Calculated properties

- gas-phase DEA reaction CrO2F + e⁻ → CrO2⁻ + F: r²SCAN-D4//ωB97X-D3(BJ) (remark: not checked against measurements; the double hybrid and the other functionals disagree) minimum energy thermochemically required for the reaction at 0 K 2.86 eV
- amorphous SiOCN with 11% H (modelled as Si40O40N18C10H14), reaction Si-C + NH3 → Si-NH2 + H-C of one molecule with one Si-C bond, at one 1.86 Å bond picked as typical, with the attacked Si bonded to 2 O, 1 N and 1 C, and the leaving C to 2 H and 2 Si at angles of 109°, 110° and 112° to the bond: rev-vdW-DF2 on r²SCAN+rVV10 geometries (remark: not checked against measurements; the glass is a bond-switching model) insertion energy of the intact molecule from the gas phase to a site beside the bond in the empty glass -0.52 eV
- H/Ge(110) (H-capped everywhere but the reacting site), band of the rock of CH3 bonded to Si (mixed with the wag of SiH2 bonded to C and Ge; 2 modes per cell) at the reacting site after the step SiH3CH3(g) → SiH2CH3* + H* (at two bonded surface atoms (bare Ge and bare Ge)), computational cell 1.4 nm² in area: PBEsol (remark: not checked against measurements; the product may have lower forms) infrared intensity per cell for polarization perpendicular to the surface 86 km/mol
- α-SnO, H_i center: r²SCAN+rVV10 with HSE06 band edges (remark: a further charge may be stable; this method missed its lab check) highest thermodynamically stable charge state 1 e, lower limit of the stable charge states 0.00 e
- amorphous In-Ga-Zn oxide (In:Ga:Zn = 4:2:3), In atom (bonded to 6 O at 2.14 to 2.45 Å), defect-free, quenched sample 4: r²SCAN with semicore states (remark: such values missed their lab check, which had only other elements; a learned potential made the glass; the sign means little, as η is near 1) nuclear quadrupole interaction constant C_Q(¹¹⁵In) 245 MHz
- NO adsorbed on the W(110)(2×1)-O surface with O in threefold hollows at 1/2 ML, non-dissociative adsorption, θ = 0.88 nm⁻²: r²SCAN+rVV10 (remark: not checked against measurements) adsorption energy E_ads (negative = exothermic) -3.05 eV
- Gd/F co-substituted polar orthorhombic ZrO2, Gd at 6.25% of the cation sublattice and F at 3.12% of the anion sublattice, no applied stress, one quasirandom Zr30Gd2O62F2 supercell, single-domain homogeneous reversal by way of the T phase (P4_2/nmc): r²SCAN+rVV10 (remark: not checked against measurements) activation barrier for ferroelectric switching 37.1 meV per formula unit, energy difference between the reversed and initial states at fixed dopant positions 5.7 meV per formula unit, switched charge density along c divided by two (Ps) 49.4 μC/cm2
- Ge-terminated Si(001)-(2×1), clean apart from the reaction site, with Ge as the top atomic layer, reaction C2H5* → H* + C2H4(g) (β-hydride elimination; the group's β H atom goes to a surface Ge atom that is two bonds from its site) at the two atoms of one dimer (Ge-C2H5 and Ge-H), slab model with a 2.36 nm² lateral cell: transition-state theory on RPBE//r²SCAN+rVV10 (remark: not checked against measurements; a spin crossing wasn't calculated; a state with two lone dangling bonds may have a lower, spin-polarized form; the products lie above the transition state) log10 k (k in s⁻¹) at 400 °C 1.4, log10 k (k in s⁻¹) at 600 °C 4.2, log10 k (k in s⁻¹) at 800 °C 5.9, log10 k (k in s⁻¹) at 1000 °C 7.2